Task: estimate the PBEsol ΔSCF on r²SCAN geometries result for Ca on Al's site next to Cl on O's site in α-Al2O3 (R-3c) (charge 0, atom: Ca with 6 O at 2.02 to 2.85 Å and 1 Cl at 2.49 Å, part of the defect) (remark: such values missed their lab check, which had only other elements).
Answer: Ca 2p XPS chemical shift vs. Ca on the Al site (q = -1) 0.68 eV

Task: estimate the HSE06 on r²SCAN geometries result for an In atom (bonded to 5 O; 3.85 Å from the defect) at an O vacancy with one H 2.7 Å away (charge -1; as H on metal; the missing O was bonded to 2 In and 1 Ga; the metals nearest to the vacant site are In at 1.5 Å, Ga at 1.7 Å, In at 2.9 Å, Zn at 3.2 Å and In at 3.3 Å) in amorphous phase of In-Ga-Zn-O with 3:1:1 cation stoichiometry (remark: such values missed their lab check, which had only other elements; a learned potential made the glass; metals trap two of the electrons, and in HSE06 such forms are almost never as stable as charge +1; includes a lasting rearrangement of the glass).
Answer: quadrupole coupling constant C_Q of ¹¹⁵In 333 MHz

Q: What does r²SCAN with half a core hole give for an O atom (neighbours Ga at 1.82 Å (which has 4 O), Ga at 1.87 Å (4 O), Zn at 2.01 Å (5 O)) in amorphous In-Ga-Zn oxide (In:Ga:Zn = 2:1:2) (defect-free, quenched sample 5, 1 eV broadening, energy scale calibrated to ZnO's measured peak) (remark: not checked against measurements; a learned potential made the glass)?
A: The σ_peak (O K-edge absorption, 1st of 2 peaks) is 1.41 Mb and the O K-edge XANES peak height (absolute cross section, 2nd of 2 peaks) is 0.53 Mb.

Task: estimate the LAK on r²SCAN geometries result for a Zn atom (bonded to 4 O; 2.89 Å from the defect) at two interstitial H from a split H2 (charge 0; as one H on metal and a hydroxyl; the metals nearest to either H are Zn at 1.7 Å, Zn at 1.7 Å, Zn at 2.3 Å, Zn at 2.4 Å and Zn at 2.6 Å) in indium zinc oxide (amorphous, 1 In per 5 Zn) (remark: such values missed their lab check; a learned potential made the glass).
Answer: ⁶⁷Zn NQCC (C_Q) 16.8 MHz

Q: What does HSE06 hybrid DFT give for a Nb dopant on a Zr site neighboring a Sc dopant on a Zr site in monoclinic zirconium(IV) oxide (charge +1, spin 1/2, about C1 symmetry, nucleus: O with 2 Zr at 2.18 to 2.26 Å and 1 Sc at 2.20 Å, with the most spin) (remark: a lower, rearranged state exists)?
A: The integrated p spin density inside the atomic PAW sphere is 0.664 electrons.

Task: estimate the HSE06 on r²SCAN geometries result for a Ga atom (bonded to 4 O; 3.36 Å from the defect) at an O vacancy holding two H (charge +2; as one H on metal and a hydroxyl; the missing O was bonded to 2 Ga and 1 Zn; nearest metals Ga at 1.5 Å, Zn at 2.4 Å, Ga at 2.5 Å, Zn at 3.1 Å and Zn at 3.3 Å) in gallium zinc oxide (amorphous, 1 Ga per 1 Zn) (remark: such values missed their lab check; a learned potential made the glass).
Answer: quadrupole interaction constant C_Q of the ⁷¹Ga nucleus 15.9 MHz

Q: What does r²SCAN ΔSCF on r²SCAN+rVV10 geometries give for a surface O atom (bonded to 5 Mg, and to B of the adsorbate; 0.3 Å above the adsorbate-free surface's top heavy atom) beside reacted B2H6 (rearranged) on bare MgO(100) (coverage 0.71 per nm²) (remark: its lab check passed, but had no case like this; other products may be lower)?
A: The E_B(O 1s) (adsorbate-free surface E_vac = 0, calibrated to one experimental line) is 535.68 eV, the E_B(O 1s) − E_B(substrate O 1s) is 1.81 eV, the initial-state O 1s chemical shift referenced to the substrate signal is 1.63 eV and the screening component of the substrate-referenced oxygen 1s binding-energy shift is 0.18 eV.

Q: What does r²SCAN+rVV10 give for a Sc dopant on a Bi site in α-dibismuth tritelluride?
A: The shortest Sc–Te bond length, q = 0 is 2.97 Å and the off-center distance of the Sc dopant, charge state 0 is 0.22 Å.

Q: What does harmonic transition-state theory on rev-vdW-DF2 give for the reaction CH3CH2OH* → CH2CH2OH* + H* on Ru(0001) precovered with 1.3 hfac per nm² (1.59 nm² cell, hfac: hexafluoroacetylacetonate) (remark: this method missed its lab check on clean surfaces' barriers)?
A: The decadic logarithm of the forward rate coefficient in s⁻¹ at 200 °C is 5.4, the decadic logarithm of the forward rate coefficient in s⁻¹ at 300 °C is 6.6, the decadic logarithm of the forward rate coefficient in s⁻¹ at 400 °C is 7.5 and the common logarithm of the rate constant of the back reaction in s⁻¹ per site, at 300 °C and unit coverages is 5.4.

Q: What does r2SCAN meta-GGA give for interstitial O neighboring a missing Cu atom in tetragonal copper dialuminide (CuAl2) (I4/mcm) (remark: not checked against measurements)?
A: The defect formation energy relative to the lowest-energy O site at the Cu-rich limit where a native defect becomes spontaneous is 1.22 eV, the defect formation energy relative to the lowest-energy O site at the Al-rich limit where a native defect becomes spontaneous is 0.33 eV and the defect formation energy relative to the lowest-energy O site, with chemical potentials halfway between their extremes is 0.77 eV.

Q: What does r²SCAN+rVV10 give for a Mo vacancy near the interface of amorphous HfO2 on monolayer MoS2 (3.1 Å inside the 1L-MoS2 from interface 2, site with 6 bonds to S) (remark: one site in one model; the carrier is trapped on other atoms nearby; not converged with the cell's size; a broken-symmetry spin state; the same calculation in HSE06 missed its lab check)?
A: The ε(+2/+1) − E_VBM (monolayer MoS2) is 0.71 eV.

Q: What does r2SCAN meta-GGA give for a Sc dopant on a Si site neighboring a vanadium dopant on a Si site in 4H-carborundum (on two quasi-cubic Si lattice sites, total spin moment 1 μB in the +1 charge state and 0 μB in the 0 charge state, a metastable rather than ground state in the 0 charge state) (remark: one charge would lose its carrier to a band; this method missed its lab check)?
A: The (0/1+) CTL above the VBM is -0.15 eV and the (0/1+) CTL below the CBM is 2.76 eV.

Task: estimate the PBEsol ΔSCF on r²SCAN+rVV10 geometries result for an N atom (bonded to 2 C and Zr, and to Si of the surface; one of 2 alike) of intact adsorbed Zr(NMe2)4 on bare (010) surface of NiSi (space group Pnma, b < a and b < c) (surface concentration Γ = 0.44 nm⁻²) (remark: its lab check passed, but had no case like this; the thin slab distorts; the surface is metastable, as it has a lower form; partly dissociated, with a bond stretched by over 18%).
Answer: N 1s core-level binding energy relative to E_F (calibrated against one experimental peak) 399.15 eV

Task: estimate the RPBE on r²SCAN+rVV10 geometries result for a zero-bias MIM junction of FE ZrO2(001) (Pca2_1) with Mo(110) on both sides (8 cation planes thick, bcc Mo strained to fit the film, abrupt single-domain model, polarization counted from cubic fluorite, with 1/2 H added for each outermost cation at its top interface, polarized away from the top interface) (remark: not checked against measurements).
Answer: electric field in the film perpendicular to the interfaces (positive in the polarisation direction) -0.7 MV/cm

Q: What does ωB97X-D3(BJ) give for the gas-phase protolysis NbCp(CO)4 + N2H4 → Nb(NH2NH)(CO)4 + CpH?
A: The length of the newly formed Nb–N bond in the first product is 2.01 Å, the Mayer bond order of the new Nb-N bond in the first product is 1.11, the Hirshfeld charge of Nb in the first product is 0.41 e, the distance between the newly bonded H and C atoms in the second product is 1.11 Å and the Mayer bond order of the second product's new hydrogen–carbon bond is 0.92.

Q: What does PBE0-D3(BJ) on r²SCAN+rVV10 geometries give for the reaction P=O + H2 → P(H)-OH of one molecule with one P=O bond in phosphosilicate glass with one P to eight Si (modelled as Si32P4O74) (at one 1.45 Å bond picked for a low product, with the attacked P bonded to 4 O, and the double bond's O to 1 P) (remark: the glass is a bond-switching model)?
A: The calculated zone-centre energy gap of the cell prior to the molecule's arrival is 7.32 eV, the calculated zone-center band gap of the supercell with the intact molecule next to the reaction site is 7.40 eV and the calculated zone-center band gap of the reacted supercell is 7.61 eV.